According to the mean of r2SCAN and BEEF-vdW, O_ads on Ir(111) covered with one monolayer of Rh and then dosed with 1000 L of O2 at 250 K has an adsorption energy of the last-adsorbed oxygen atoms of -1.51 eV and a mean Ead of atomic oxygen of -1.73 eV.

According to BEEF-vdW (VASP), chemisorbed oxygen on V(110) dosed at 350 K with 100 L of O2 has an adsorption energy of the last-adsorbed oxygen atoms of -2.25 eV and a mean Ead of atomic oxygen of -4.05 eV.

At the BEEF-vdW (VASP) level, oxygen on a monolayer of Pt on Ir(111), after 3 L of O2 at 350 K shows an adsorption energy of the last-adsorbed oxygen atoms of -0.55 eV and a mean Ead of atomic oxygen of -0.47 eV.

According to the mean of r2SCAN and BEEF-vdW, O_ads on Ru(0001) covered with one monolayer of Pt and then dosed with 10 L of O2 at 450 K has an adsorption energy of the last-adsorbed oxygen atoms of -0.37 eV and a mean Ead of atomic oxygen of -0.31 eV.